Calculated properties

compound	space group	method	permittivity at 633 nm (ε1)	permittivity at 633 nm (ε2)
IrCo₂MgC	P4/mmm	DFT (r2SCAN)	-1.7	25
Y₄GeSb₂Te	P2/m	r2SCAN+rVV10	7.5	12
Ga₅Zn₂Ag₄	C2/m	DFT (r2SCAN)	-28	19
NbWMo4	C2/m	DFT (r2SCAN)	-1.6	28
Bi₂In₆Rh	P6̄2m	r2SCAN+rVV10	-14	29
Y4NS3	I4/mmm	DFT (r2SCAN)	-4.6	1.7
Zn₂PdNi	Fm3̄m	DFT (r2SCAN)	-2.0	12
Zn₅Au₂Ru	I4/mmm	DFT (r2SCAN)	0.61	18
BiSnLa₄Te₂	P2/m	r2SCAN+rVV10	8.5	8.7
AlGaAg	P3m1	DFT (r2SCAN)	-20	26
GaAgNb₄C₂	P6̄m2	DFT (r2SCAN)	0.98	16
BaInGa3	I4mm	DFT (r2SCAN)	-2.0	23
C14 Ni₃Ti₂Si	-	DFT (r2SCAN)	0.08	25
Al₅Co₂La	Immm	DFT (r2SCAN)	2.4	16
GaFe₆Mn	P6̄m2	DFT (r2SCAN)	4.5	33
Zn₄ZrY	Pmmm	DFT (r2SCAN)	-5.2	14
ZrPt2Zn2	P21/m	DFT (r2SCAN)	4.8	19
Ti₃Hf₂Si₄	P2₁/c	DFT (r2SCAN)	5.6	18
Sn₂BaGe₂	I4/mmm	DFT (r2SCAN)	-2.9	25
In₂AgY₃	P3̄m1	DFT (r2SCAN)	0.12	20
GaBaAs	C2/m	r2SCAN+rVV10	11	7.1
CuZr₂Si₄	Cmcm	DFT (r2SCAN)	6.8	23
Au₅Ag₂Cu₄	C2/m	DFT (r2SCAN)	-10	5.8
PtRh₃	C2/m	DFT (r2SCAN)	-37	30